First-principles data

crystal	system	method	remark	core-level O 1s binding energy (from the vacuum level of the adsorbate-free surface, calibrated to one measured line) [eV]	core-level O 1s binding-energy shift (relative to the substrate's own line) [eV]
(101) surface of α-cristobalite SiO2 with a single-silanol density of 4.9 nm⁻²	O atom (in C13H17O4Zr; bonded to 2 O) of the adsorbed product of the step O-Zr(MeCp)2(OMe)* + O3 → O-Zr(MeCp)(OMe)(MeCpO3)* (earlier: Zr(MeCp)2Me(OMe) binds at O-H and loses Me as CH4), at a coverage of 0.61/nm²	HSE06 ΔSCF on r²SCAN+rVV10 geometries	its lab check passed, but had no case like this; the product may have lower forms; less sure, as electrons probably drifted into a level that the hole pulls down	540.66	2.71
fluorinated (-111) facet of m-HfO2 (θ_F = 18.3 nm⁻²)	O atom (bonded to C and Si, and to Hf of the surface) of intact adsorbed SiMe3(OMe), at a coverage of 0.76/nm²	HSE06 ΔSCF on r²SCAN+rVV10 geometries	its lab check passed, but had no case like this; the surface is metastable, as it has a lower form; a bond of the surface opens	540.19	2.24